Eliashberg theory (on r²SCAN's linear response, with PBEsol's spin-orbit correction) run on Ge3Te4 (#166), spin-orbit: if heavy finished: isotropic Eliashberg Tc (r2SCAN, SOC-corrected where applicable) = 5.1 K, anisotropic Eliashberg Tc (r2SCAN, with any spin-orbit correction) = 5.4 K, total EPC strength = 1.03, logarithmically averaged phonon energy ħω_log = 7.1 meV, linear specific heat coefficient γel (r2SCAN, incl. any SOC correction) = 20.96 mJ/(mol K²), r2SCAN London penetration depth λL in the clean limit, including any SOC correction = 74 nm
isotropic Eliashberg theory in r²SCAN run on Ti2NbC2N (#71), spin-orbit: if heavy finished: isotropic Eliashberg Tc (r2SCAN, SOC-corrected where applicable) = 2.9 K
Eliashberg theory (on r²SCAN's linear response, with PBEsol's spin-orbit correction) run on Lu3BN (#166), spin-orbit: if heavy finished: isotropic Eliashberg Tc (r2SCAN, SOC-corrected where applicable) = 0.4 K, anisotropic Eliashberg Tc (r2SCAN, with any spin-orbit correction) = 0.7 K, total EPC strength = 0.40, logarithmically averaged phonon energy ħω_log = 21.6 meV, linear specific heat coefficient γel (r2SCAN, incl. any SOC correction) = 8.47 mJ/(mol K²), r2SCAN London penetration depth λL in the clean limit, including any SOC correction = 67 nm
isotropic Eliashberg theory in r²SCAN run on Ti2NbC3 (#164), spin-orbit: if heavy finished: isotropic Eliashberg Tc (r2SCAN, SOC-corrected where applicable) = 3.2 K
isotropic Eliashberg theory in r²SCAN run on VSi2 (#68), spin-orbit: if heavy finished: isotropic Eliashberg Tc (r2SCAN, SOC-corrected where applicable) = 0.4 K
isotropic Eliashberg theory in r²SCAN run on Sc6Zr2HC6O (#225), spin-orbit: if heavy finished: isotropic Eliashberg Tc (r2SCAN, SOC-corrected where applicable) = 0.0 K
isotropic Eliashberg theory in r²SCAN run on Ti3NbC2N2 (#166), spin-orbit: if heavy finished: isotropic Eliashberg Tc (r2SCAN, SOC-corrected where applicable) = 8.6 K
Eliashberg theory (on r²SCAN's linear response, with PBEsol's spin-orbit correction) run on Hf4Ta3Mo4Os (#160), spin-orbit: if heavy finished: isotropic Eliashberg Tc (r2SCAN, SOC-corrected where applicable) = 0.0 K, anisotropic Eliashberg Tc (r2SCAN, with any spin-orbit correction) = 0.0 K, electron-phonon mass enhancement parameter λ at the r2SCAN level, after any spin-orbit coupling correction = 0.24, r2SCAN logarithmically averaged phonon energy ħω_log, with the spin-orbit coupling correction if any = 16.0 meV, linear specific heat coefficient γel (r2SCAN, incl. any SOC correction) = 15.56 mJ/(mol K²), electron–phonon coupling constant times mean square phonon energy = 82 meV²
Eliashberg theory (on r²SCAN's linear response, with PBEsol's spin-orbit correction) run on GeAsTe3 (#160), spin-orbit: if heavy finished: isotropic Eliashberg Tc (r2SCAN, SOC-corrected where applicable) = 3.0 K, anisotropic Eliashberg Tc (r2SCAN, with any spin-orbit correction) = 3.2 K, total EPC strength = 0.81, logarithmically averaged phonon energy ħω_log = 7.0 meV, linear specific heat coefficient γel (r2SCAN, incl. any SOC correction) = 11.51 mJ/(mol K²), r2SCAN London penetration depth λL in the clean limit, including any SOC correction = 81 nm
Eliashberg theory (on r²SCAN's linear response, with PBEsol's spin-orbit correction) run on Sc3SiTe2 (#164), spin-orbit: if heavy finished: isotropic Eliashberg Tc (r2SCAN, SOC-corrected where applicable) = 0.0 K, anisotropic Eliashberg Tc (r2SCAN, with any spin-orbit correction) = 0.0 K, electron-phonon mass enhancement parameter λ at the r2SCAN level, after any spin-orbit coupling correction = 0.26, r2SCAN logarithmically averaged phonon energy ħω_log, with the spin-orbit coupling correction if any = 16.2 meV, linear specific heat coefficient γel (r2SCAN, incl. any SOC correction) = 7.07 mJ/(mol K²), electron–phonon coupling constant times mean square phonon energy = 108 meV²
isotropic Eliashberg theory in r²SCAN run on ScTi3N3 (#8), spin-orbit: if heavy finished: isotropic Eliashberg Tc (r2SCAN, SOC-corrected where applicable) = 0.2 K
isotropic Eliashberg theory in r²SCAN run on cubic Laves phase LaMg2, spin-orbit: if heavy finished: isotropic Eliashberg Tc (r2SCAN, SOC-corrected where applicable) = 1.1 K
isotropic Eliashberg theory in r²SCAN run on orthorhombic NiGe finished: isotropic Eliashberg Tc (r2SCAN, SOC-corrected where applicable) = 0.0 K
isotropic Eliashberg theory in r²SCAN run on Nb5NiAl2 (I4/mcm), spin-orbit: if heavy finished: isotropic Eliashberg Tc (r2SCAN, SOC-corrected where applicable) = 1.4 K
isotropic Eliashberg theory in r²SCAN run on PdAl2 (#225), spin-orbit: if heavy finished: isotropic Eliashberg Tc (r2SCAN, SOC-corrected where applicable) = 0.4 K
isotropic Eliashberg theory in r²SCAN run on Sc4ZrC2N3 (#166), spin-orbit: if heavy finished: isotropic Eliashberg Tc (r2SCAN, SOC-corrected where applicable) = 0.0 K
isotropic Eliashberg theory in r²SCAN run on α-Zr (P63/mmc) finished: isotropic Eliashberg Tc (r2SCAN, SOC-corrected where applicable) = 1.4 K
isotropic Eliashberg theory in r²SCAN run on Nb4As3N (#194), spin-orbit: if heavy finished: isotropic Eliashberg Tc (r2SCAN, SOC-corrected where applicable) = 0.9 K
isotropic Eliashberg theory in r²SCAN run on Ru3AlB2 (#25), spin-orbit: if heavy finished: isotropic Eliashberg Tc (r2SCAN, SOC-corrected where applicable) = 0.0 K
Eliashberg theory (on r²SCAN's linear response, with PBEsol's spin-orbit correction) run on HfNbCN (#123), spin-orbit: if heavy finished: isotropic Eliashberg Tc (r2SCAN, SOC-corrected where applicable) = 14.8 K, anisotropic Eliashberg Tc (r2SCAN, with any spin-orbit correction) = 15.2 K, total EPC strength = 1.00, logarithmically averaged phonon energy ħω_log = 23.2 meV, linear specific heat coefficient γel (r2SCAN, incl. any SOC correction) = 6.58 mJ/(mol K²), r2SCAN London penetration depth λL in the clean limit, including any SOC correction = 37 nm
Eliashberg theory (on r²SCAN's linear response, with PBEsol's spin-orbit correction) run on TaMoNiBe3 (#160), spin-orbit: if heavy finished: isotropic Eliashberg Tc (r2SCAN, SOC-corrected where applicable) = 0.1 K, anisotropic Eliashberg Tc (r2SCAN, with any spin-orbit correction) = 0.2 K, total EPC strength = 0.35, logarithmically averaged phonon energy ħω_log = 23.6 meV, linear specific heat coefficient γel (r2SCAN, incl. any SOC correction) = 10.70 mJ/(mol K²), r2SCAN London penetration depth λL in the clean limit, including any SOC correction = 65 nm
Eliashberg theory (on r²SCAN's linear response, with PBEsol's spin-orbit correction) run on CaY2Sn (#123), spin-orbit: if heavy finished: isotropic Eliashberg Tc (r2SCAN, SOC-corrected where applicable) = 0.6 K, anisotropic Eliashberg Tc (r2SCAN, with any spin-orbit correction) = 0.7 K, electron-phonon mass enhancement parameter λ at the r2SCAN level, after any spin-orbit coupling correction = 0.47, r2SCAN logarithmically averaged phonon energy ħω_log, with the spin-orbit coupling correction if any = 10.8 meV, linear specific heat coefficient γel (r2SCAN, incl. any SOC correction) = 13.05 mJ/(mol K²), r2SCAN London penetration depth λL in the clean limit, including any SOC correction = 64 nm
Eliashberg theory (on r²SCAN's linear response, with PBEsol's spin-orbit correction) run on TaVIr6 (Fm-3m), spin-orbit: if heavy finished: isotropic Eliashberg Tc (r2SCAN, SOC-corrected where applicable) = 0.0 K, anisotropic Eliashberg Tc (r2SCAN, with any spin-orbit correction) = 0.0 K, electron-phonon mass enhancement parameter λ at the r2SCAN level, after any spin-orbit coupling correction = 0.28, r2SCAN logarithmically averaged phonon energy ħω_log, with the spin-orbit coupling correction if any = 17.9 meV, linear specific heat coefficient γel (r2SCAN, incl. any SOC correction) = 9.54 mJ/(mol K²), electron–phonon coupling constant times mean square phonon energy = 104 meV²
Eliashberg theory (on r²SCAN's linear response, with PBEsol's spin-orbit correction) run on Lu4Mo5Re3 (#166), spin-orbit: if heavy finished: isotropic Eliashberg Tc (r2SCAN, SOC-corrected where applicable) = 0.3 K, anisotropic Eliashberg Tc (r2SCAN, with any spin-orbit correction) = 0.4 K, electron-phonon mass enhancement parameter λ at the r2SCAN level, after any spin-orbit coupling correction = 0.40, r2SCAN logarithmically averaged phonon energy ħω_log, with the spin-orbit coupling correction if any = 15.3 meV, linear specific heat coefficient γel (r2SCAN, incl. any SOC correction) = 27.23 mJ/(mol K²), r2SCAN London penetration depth λL in the clean limit, including any SOC correction = 52 nm
isotropic Eliashberg theory in r²SCAN run on CrRu3B8 (#187), spin-orbit: if heavy finished: isotropic Eliashberg Tc (r2SCAN, SOC-corrected where applicable) = 0.0 K
Eliashberg theory (on r²SCAN's linear response, with PBEsol's spin-orbit correction) run on Nb3W (#123), spin-orbit: if heavy finished: isotropic Eliashberg Tc (r2SCAN, SOC-corrected where applicable) = 10.6 K, anisotropic Eliashberg Tc (r2SCAN, with any spin-orbit correction) = 11.0 K, total EPC strength = 1.06, logarithmically averaged phonon energy ħω_log = 13.9 meV, linear specific heat coefficient γel (r2SCAN, incl. any SOC correction) = 19.84 mJ/(mol K²), r2SCAN London penetration depth λL in the clean limit, including any SOC correction = 41 nm
isotropic Eliashberg theory in r²SCAN run on Ca3Rh5In (#164), spin-orbit: if heavy finished: isotropic Eliashberg Tc (r2SCAN, SOC-corrected where applicable) = 0.0 K
isotropic Eliashberg theory in r²SCAN run on K3Ag (C2/m), spin-orbit: if heavy finished: isotropic Eliashberg Tc (r2SCAN, SOC-corrected where applicable) = 0.0 K
isotropic Eliashberg theory in r²SCAN run on Ni2Al3Si (#160), spin-orbit: if heavy finished: isotropic Eliashberg Tc (r2SCAN, SOC-corrected where applicable) = 0.2 K
isotropic Eliashberg theory in r²SCAN run on La2InH (#129), spin-orbit: if heavy (remark: relaxed again to a volume 9% larger than its try's) finished: isotropic Eliashberg Tc (r2SCAN, SOC-corrected where applicable) = 0.0 K
isotropic Eliashberg theory in r²SCAN run on LiMgCoB6 (Pmma), spin-orbit: if heavy finished: isotropic Eliashberg Tc (r2SCAN, SOC-corrected where applicable) = 1.5 K